formula & case & functional & remark & result \\
\hline
bare (0001) face of low quartz (SiO$_{2}$) terminated by siloxane groups & reaction ZrCl4 → ZrCl3* + Cl* (dissociative adsorption), simulation cell of area 1.44 nm² & transition-state theory on rev-vdW-DF2//r2SCAN+rVV10 & r2SCAN+rVV10 missed its lab check on barriers; may be largely strain & log10 surface reaction rate constant (s⁻¹, from the adsorbed state, 300 °C) -20.6; log10 surface reaction rate constant (s⁻¹, from the adsorbed state, 400 °C) -15.8 \\
(001)-(2×1) surface of Si with a Ge surface layer one atom thick, clean away from the reaction site & reaction GeCl3* → GeCl2* + Cl* (decomposition of an adsorbed fragment; the group's Cl moves to a surface Ge atom that is two bonds from its site, and its Ge atom bonds to a surface Ge atom that is two bonds from its site) at the two atoms of one dimer (Ge-GeCl3 and Ge-Cl), surface supercell of 2.36 nm² & transition-state theory on HSE06-D3(BJ)//r2SCAN+rVV10 & r2SCAN+rVV10 missed its lab check on barriers; a state with two lone dangling bonds may have a lower, spin-polarized form; may be too high, as neighbouring dimers tilt alike at a saddle & lg(k/s⁻¹) at 400 °C 7.7; lg(k/s⁻¹) at 600 °C 8.9; lg(k/s⁻¹) at 800 °C 9.7; lg(k/s⁻¹) at 1000 °C 10.2 \\